Calculated properties

GGA-PBEsol run on Fe6MnGe6 (No. 191), (10-11) slab, thickness t = 7.5 Å finished: electron work function = 4.71 eV
HSE run on CuAlTe2 (copper aluminum ditelluride) (No. 122), Ge-for-Te substitution (GeTe), x_Ge = 12.5% (remark: doubtful: this method may have relaxed the cell to another structure than the given one) finished: calculated largest Eg near the Fermi energy = 0.622 eV, calculated energy gap between occupied and unoccupied states = 0.622 eV [expt.: undoped CuAlTe2 (chalcopyrite, I-42d): band gap = 2.06 eV (300 K)]
GGA-PBEsol run on K4ThO4 (C2/m), neutral Th-on-K antisite (4-fold site), 27-atom cell (remark: doubtful: the cell isn't fully relaxed) finished: net magnetic moment of the simulation cell (spin only) = 1 μ_B, maximum atom-resolved spin moment = 0.018 μ_B
rev-vdW-DF2 run on A15 V3Sb, Pb-for-Sb substitution (Pb(Sb)), 1 in every 8 substituted (remark: doubtful: it includes the strain energy of another functional's geometry) finished: energy of substitution = 1.80 eV
HSEsol run on Au2MgCa, (10-10)-oriented film, approximately 9 Å thick, indexed in the unit cell of the ordered structure finished: density of states within about 0.2 eV of the Fermi energy = 0.347 states/eV per atom
SCAN run on RuV7 (No. 229), neutral missing Ru atom (Va(Ru)), 32-atom simulation cell, Ru-rich chemical potentials (remark: doubtful: it includes the strain energy of another functional's geometry) finished: defect formation energy = 4.78 eV
r²SCAN run on Sn2Pb2S3Te (No. 2), (100) slab, thickness t = 13.8 Å (remark: doubtful: the cells may differ in a second way, such as a distortion that only some of them made, so their differences needn't come from the stated change) finished: calculated band gap = 1.05 eV
r²SCAN+rVV10 run on NbTaBa2O6 (No. 225) finished: optical reflectivity at a wavelength of 589 nm = 15.08 %, real refractive index (589 nm) = 0.617, optical extinction coefficient at a wavelength of 589 nm = 0.540, real refractive index (193 nm) = 2.442, optical extinction coefficient at a wavelength of 193 nm = 1.188
HISS+SOC run on ZnHg2CdS4 (No. 121), (100) slab, thickness t = 11.5 Å finished: CBM depth below vacuum = 5.22 eV
GGA-PBEsol run on FePd3Cu (C2/m) finished: length of lattice vector a = 11.06 Å, lattice parameter b = 2.732 Å, c-axis lattice parameter = 8.996 Å, theoretical density = 10.87 g/cm^3, average distance from each atom to its closest neighbor = 2.577 Å, β angle of the conventional unit cell = 99.29 degrees
r²SCAN+SOC run on Ca2Pt4ZnSi3 (P-4m2), neutral Pt vacancy (site 2 of 3), 40-atom cell finished: density of states within about 0.4 eV of the Fermi energy = 0.455 states/eV per atom
AM05 run on Fe4Mn8Y (No. 71) (remark: doubtful) finished: density of states within about 0.4 eV of the Fermi energy = 1.383 states/eV per atom, degree of spin polarisation around EF = 4.45 %, maximum atom-resolved spin moment = 0.993 μ_B
r²SCAN run on BeHg3TeS3 (R3m) finished: longitudinal acoustic velocity (polycrystalline average) = 3.347 km/s, isotropic aggregate VS = 1.684 km/s, elastic-constant Debye temperature TD = 192.8 K
r²SCAN run on Al6Ga2Fe, (10-10)-oriented film, about 12 Å thick, orientation given in the ordered crystal's axes, with zirconium in place of the outermost aluminum (remark: doubtful) finished: electron work function = 4.02 eV
rev-vdW-DF2 run on AlAuS2 (No. 72), Cd-for-Al substitution (CdAl), 1 in every 8 substituted finished: energy of substitution = 2.17 eV
r²SCAN run on ZrAgGe2 (P4/nmm) finished: length of lattice vector a = 3.861 Å, c-axis lattice parameter = 9.683 Å, theoretical density = 7.921 g/cm^3, average distance from each atom to its closest neighbor = 2.758 Å, mean separation ⟨d⟩ between germanium and its 8 closest neighbors = 2.801 Å
HSEsol run on ZnNi4O5 (No. 71) (remark: not the ground state) finished: maximum atom-resolved spin moment = 1.750 μ_B
optB88-vdW run on AlInSc (No. 187), neutral In antisite on the Sc site (InSc), 36-atom host supercell, chemical potentials taken from the elemental phases (remark: doubtful: it includes the strain energy of another functional's geometry) finished: defect formation energy = 2.02 eV
GGA-PBEsol run on Co6TaSi6 (No. 191), (10-11) slab, thickness t = 3.6 Å finished: electron work function = 4.87 eV
GGA-PBEsol run on AlCu2Pt (No. 119) finished: density of states within about 0.4 eV of the Fermi energy = 0.343 states/eV per atom
HSE run on MgZn3Ag2F10 (Cm) finished: formation energy referenced to the Cmcm phases of Mg2AgF5 and Zn2AgF5 = 0.149 meV per atom
GGA-PBEsol run on PtZn3, (100) film, about 8 Å thick (remark: doubtful) finished: electron work function = 4.57 eV
r²SCAN+D3(BJ)-ATM run on BiCuO3 (No. 14), (001) slab, thickness t = 16.7 Å finished: surface energy = 0.51 J/m2
r²SCAN-L run on CuAuCaGe2 (No. 119), neutral missing Cu atom (VCu), 25-atom host supercell, chemical potentials taken from the elemental phases (remark: doubtful: it includes the strain energy of another functional's geometry) finished: defect formation energy = 0.47 eV
OFR2 run on Ti2Al5 (I4/mmm), neutral Ti vacancy, 35-atom cell, Ti-rich (remark: doubtful: it includes the strain energy of another functional's geometry) finished: defect formation energy = 2.04 eV
r²SCAN run on Tl4HgS2 (No. 2), (100) slab, thickness t = 11.6 Å finished: average distance from each atom to its closest neighbor = 2.883 Å, vertical distance between the film's topmost and bottommost nuclei = 10.72 Å, shortest interatomic distance d_min = 2.724 Å
r²SCAN run on WTiO3 (No. 12) finished: length of lattice vector a = 11.41 Å, lattice parameter b = 2.805 Å, c-axis lattice parameter = 7.050 Å, theoretical density = 8.782 g/cm^3, average distance from each atom to its closest neighbor = 1.992 Å, β angle of the conventional unit cell = 110.3 degrees
optB86b-vdW run on Rh3Pt (P63/mmc), neutral Rh-on-Pt antisite, 24-atom cell, Pt-rich (remark: doubtful: it includes the strain energy of another functional's geometry) finished: defect formation energy = -0.05 eV
GGA-PBEsol run on TlGdSe2 (No. 166), (11-20) slab, thickness t = 6.2 Å finished: IP = 4.11 eV
PET-OMat-S (machine-learned potential) run on Sr6IrRhC6P4N2 (Pm) finished: ΔEf = -0.38 eV atom⁻¹
GGA-PBEsol run on CaMg5Cu2 (Immm), (100) surface, 10.2 Å film finished: electron work function = 3.55 eV
GGA-PBEsol run on Zr4ZnGa (I422), neutral Ga-on-Zr antisite, 24-atom cell finished: density of states within about 0.4 eV of the Fermi energy = 0.965 states/eV per atom